WC predicts that SrRu$_2$Ge$_2$ (101) (I4/mmm) (4.0 Å film) has a work function Φ of 4.47 eV.